Formula; Symmetry; Case; Functional; Remark; Total-energy difference E − E_R3m [meV atom⁻¹]
MgZnO2; P3m1; -; revPBE; -; -15.42
ilmenite CdSnO3; R-3; -; DFT-LDA; doubtful: it includes the strain energy of another functional's geometry; -222.1
SiSn; P63mc; started as P63mc (form 1); DFT (PBE); doubtful: it includes the strain energy of another functional's geometry; 2.33
monoclinic InSe; -; -; DFT-LDA; doubtful: it includes the strain energy of another functional's geometry; 1.81
ordered PbS0.5Se0.5; R-3m; -; SCAN; doubtful: it includes the strain energy of another functional's geometry; -241.6
4H-SiC; P63mc; started as P63mc; GFN1-xTB (tight binding); -; 10.57
CdZnSe2; P-4m2; -; rev-vdW-DF2; -; -10.14
2H-TaSe2; P63/mmc; -; DFT-LDA; doubtful: it includes the strain energy of another functional's geometry; 4.08
cubic BaTiO3; Pm-3m; -; DFT (PBEsol); -; 5.42
BN; Fmm2; -; r2SCAN meta-GGA; doubtful: it includes the strain energy of another functional's geometry; 1.27
zincblende ZnS; -; -; MACE-MPA-0 (machine-learned potential); -; -2.47
BiSb; Fm-3m; -; DFT (PBEsol); doubtful: it includes the strain energy of another functional's geometry; 29.10
KNbO3; R-3; -; r²SCAN+D3(BJ)-ATM; -; 43.03
zincblende Sn0.5Ge0.5; -; -; DFT (PBEsol); -; -59.15
MgAl2O4; Imma; -; PBE+D3(BJ); doubtful: it includes the strain energy of another functional's geometry; -3.81
ordered Mg0.5Zn0.5Se; R-3m; -; DFT (PBE); -; 168.2
GeTe; F-43m; -; DFT-LDA; doubtful: it includes the strain energy of another functional's geometry; 345.2
tetragonal PbTiO3; P4mm; -; r2SCAN meta-GGA; doubtful: it includes the strain energy of another functional's geometry; -9.76
Cd2SeTe; P3m1; -; DFT (PBEsol); -; 2.26
2H-GeC; -; B4-type starting model; PET-MAD-S 1.6 (machine-learned potential); -; 14.01
zincblende SnC; -; -; DFT (PBE); -; 0.00
ordered Mg0.5Cd0.5Te; P-4m2; -; PET-OMat-S (machine-learned potential); -; -0.74
wurtzite SiGe; P63mc; -; Tersoff (force field); -; -1.85
ReTe2; Pa-3; -; DFT-LDA; doubtful: it includes the strain energy of another functional's geometry; -2.38
ordered Mg0.75Zn0.25O; R-3m; -; MACE-MPA-0+D3(BJ) (machine-learned potential); -; -63.99
2H-WS2; P63/mmc; -; DFT-LDA; doubtful: it includes the strain energy of another functional's geometry; -1.43
β-NaFeO2-type ZnGeN2; -; -; DFT (PBE); -; -179.8
GeSe; P63mc; -; PET-OMAD-S (machine-learned potential); -; 151.3
cubic perovskite LiNbO3; -; -; MACE-MPA-0 (machine-learned potential); -; 93.84
BiAs; P63/mmc; -; DFT (PBE); -; 108.1